Simulation summary

When a Ge substitutional on Fe (GeFe) in L12 PtFe3 (1 in every 24 substituted) is calculated with HSE06 hybrid DFT (remark: doubtful: the cells may differ in a second way, such as a distortion that only some of them made, so their differences needn't come from the stated change), the energy of substitution is -1.73 eV.